{"compound": "monoclinic (P21/c) HfO2 with La on 3.12% of the cation sites, Y on 3.12% of the cation sites and compensating vacancies on 1.56% of the O sites", "system": "stress-free, one quasi-random Hf30LaYO63 cell", "method": "r2SCAN+rVV10", "remark": "not checked against measurements", "average high-frequency dielectric constant ε_∞": 4.55}
{"compound": "Mg:ZrO2, tetragonal P42/nmc, 3.12% cation-site substitution with 1.56% compensating and 3.12% additional uncompensated O-site vacancies", "system": "stress-free, Zr31MgO61 SQS supercell, one configuration", "method": "DFT-LDA", "remark": "not checked against measurements", "average high-frequency dielectric constant ε_∞": 6.24}
{"compound": "cation-codoped polar orthorhombic HfO2 containing Sr (3.12% of cation sites) and W (3.12% of cation sites)", "system": "stress-free, Hf30SrWO64 SQS supercell, one configuration", "method": "GGA-PBEsol", "remark": "not checked against measurements", "average high-frequency dielectric constant ε_∞": 5.20}
{"compound": "monoclinic (P21/c) Hf0.5Zr0.5O2 with Al on 3.12% of the cation sites, Gd on 3.12% of the cation sites and compensating vacancies on 1.56% of the O sites", "system": "stress-free, one quasi-random Hf15Zr15AlGdO63 cell", "method": "GGA-PBEsol", "remark": "not checked against measurements", "average high-frequency dielectric constant ε_∞": 5.05}
{"compound": "monoclinic ZrO2, space group P21/c, with Sc on 12.5% and Mo on 6.25% of cation sites", "system": "stress-free, Zr26Sc4Mo2O64 SQS supercell, one configuration", "method": "GGA-PBEsol", "remark": "not checked against measurements", "average high-frequency dielectric constant ε_∞": 5.56}
{"compound": "tetragonal (P42/nmc) HfO2 with Y on 6.25% of the cation sites and V on 6.25% of the cation sites", "system": "stress-free, one quasi-random Hf28Y2V2O64 cell", "method": "GGA-PBEsol", "remark": "not checked against measurements; the tetragonal cell is distorted, and is tetragonal only on average", "average high-frequency dielectric constant ε_∞": 5.26}
{"compound": "cation-codoped polar orthorhombic Hf0.5Zr0.5O2 containing Y (9.38% of cation sites) and V (9.38% of cation sites)", "system": "stress-free, Hf13Zr13Y3V3O64 SQS supercell, one configuration", "method": "HSE", "remark": "not checked against measurements; the polar phase is strongly distorted", "average high-frequency dielectric constant ε_∞": 4.59}
{"compound": "cation-codoped polar orthorhombic Hf0.5Zr0.5O2 containing La (6.25% of cation sites) and W (3.12% of cation sites)", "system": "stress-free, Zr15Hf14La2WO64 SQS supercell, one configuration", "method": "r²SCAN", "remark": "not checked against measurements", "average high-frequency dielectric constant ε_∞": 4.91}
{"compound": "tetragonal (P42/nmc) ZrO2 with La on 6.25% of the cation sites, Sc on 6.25% of the cation sites and compensating vacancies on 3.12% of the O sites", "system": "stress-free, one quasi-random Zr28La2Sc2O62 cell", "method": "r2SCAN+rVV10", "remark": "not checked against measurements; the tetragonal cell is distorted, and is tetragonal only on average; the cell is held, and may deform if free", "average high-frequency dielectric constant ε_∞": 5.01}
{"compound": "monoclinic (P21/c) HfO2 with Na on 6.25% of the cation sites and compensating vacancies on 4.69% of the O sites", "system": "stress-free, one quasi-random Hf30Na2O61 cell", "method": "DFT-LDA", "remark": "not checked against measurements", "average high-frequency dielectric constant ε_∞": 4.77}
{"compound": "tetragonal (P42/nmc) Hf0.25Zr0.75O2 with Ca on 6.25% of the cation sites and compensating vacancies on 3.12% of the O sites", "system": "stress-free, one quasi-random Zr23Hf7Ca2O62 cell", "method": "r2SCAN+rVV10", "remark": "not checked against measurements; the tetragonal cell is distorted, and is tetragonal only on average", "average high-frequency dielectric constant ε_∞": 4.87}
{"compound": "tetragonal HfO2:La,P (P42/nmc, 3.12% La and 3.12% P relative to all cations)", "system": "stress-free, Hf30LaPO64 SQS supercell, one configuration", "method": "HSE", "remark": "not checked against measurements; the tetragonal cell is distorted, and is tetragonal only on average", "average high-frequency dielectric constant ε_∞": 4.37}
{"compound": "monoclinic (P21/c) HfO2 with Se on 1.56% of the anion sites", "system": "stress-free, Hf32O63Se cell", "method": "DFT-LDA", "remark": "not checked against measurements", "average high-frequency dielectric constant ε_∞": 5.16}
{"compound": "Tm-doped tetragonal (P42/nmc) HfO2 with Tm on 6.25% of cation sites and compensating vacancies on 1.56% of O sites", "system": "stress-free, Hf30Tm2O63 SQS supercell, one configuration", "method": "r2SCAN+rVV10", "remark": "not checked against measurements", "average high-frequency dielectric constant ε_∞": 4.72}
{"compound": "tetragonal (P42/nmc) HfO2 with Lu on 6.25% of the cation sites and compensating vacancies on 1.56% of the O sites", "system": "clamped to the polar phase's (111) plane at 0% biaxial strain, in its own lowest orientation, one quasi-random Hf30Lu2O63 cell", "method": "GGA-PBEsol", "remark": "not checked against measurements; the tetragonal cell is distorted, and is tetragonal only on average", "average high-frequency dielectric constant ε_∞": 5.09}
{"compound": "tetragonal HfO2:Al,V (P42/nmc, 9.38% Al and 9.38% V relative to all cations)", "system": "stress-free, Hf26Al3V3O64 SQS supercell, one configuration", "method": "r²SCAN", "remark": "not checked against measurements; the tetragonal cell is distorted, and is tetragonal only on average", "average high-frequency dielectric constant ε_∞": 4.78}